With r2SCAN meta-GGA, we obtain for monoclinic AgNa2PaS4 [P2/m] a m* of holes at 3° from the a-axis of 0.51 m_0, a hole effective mass along [010] of 1.1 m_0 and a hole effective mass at 3° from the c* axis of 5.4 m_0.
With r2SCAN meta-GGA, we obtain for monoclinic F2FrLi [C2/c] a m_h* (4° from c) of 3.8 m_0, a hole mass 4° off the bc-plane normal of 5.3 m_0 and a hole effective mass along [010] of 28 m_0.
Calculations on monoclinic Ca3Cl2O4Si [P21/c] with r2SCAN meta-GGA yield a hole effective mass at 2° from [10−1] of 4.8 m_0, a hole effective mass along [010] of 5.9 m_0 and a m* of holes at 26° from the a-axis of 5.9 m_0.
Calculations on orthorhombic BaGeHgSe4 [Ama2] with r2SCAN+rVV10 yield a hole effective mass along [010] of 0.40 m_0, an effective hole mass along the crystallographic c axis of 1.1 m_0 and a hole effective mass along the a axis of 2.9 m_0.
Calculations on orthorhombic N4Na2ReY [I212121] with r2SCAN meta-GGA yield an effective hole mass along the crystallographic c axis of 1.6 m_0, a hole effective mass along the a axis of 5.7 m_0 and a hole effective mass along [010] of 8.0 m_0.
With r2SCAN meta-GGA, we obtain for monoclinic HfLaO11Ta3 [C2] a m* of holes at 3° from the a-axis of 1.1 m_0, a hole effective mass along [010] of 1.9 m_0 and a hole effective mass at 3° from the c* axis of 16 m_0.
Calculations on NaAgS5 [P2/c] with r2SCAN+rVV10 yield a m_h* (11° from c) of 0.99 m_0, a hole effective mass along [010] of 1.8 m_0 and a hole mass 11° off the bc-plane normal of 6.0 m_0.
With r2SCAN+U, we obtain for triclinic MnO2Rb [P-1] a hole effective mass at 5° from the c* axis of 17 m_0.
With r2SCAN+rVV10, we obtain for C17H40N8O10 [C2] a hole effective mass along [010] of 16 m_0 and a hole effective mass along the a axis of 46 m_0.
With r2SCAN meta-GGA, we obtain for CaTiGe2O7 [C2] a hole effective mass at 5° from [10−1] of 1.5 m_0, a hole effective mass at 15° from [101] of 7.7 m_0 and a hole effective mass along [010] of 8.6 m_0.
Calculations on orthorhombic CuGeNO [Pmc21] with r2SCAN meta-GGA yield an effective hole mass along the crystallographic c axis of 0.63 m_0, a hole effective mass along the a axis of 1.2 m_0 and a hole effective mass along [010] of 35 m_0.
Calculations on Zn2(O2)F4 [Cm] with r2SCAN+rVV10 yield a hole effective mass along the a axis of 5.0 m_0 and a hole effective mass along [010] of 15 m_0.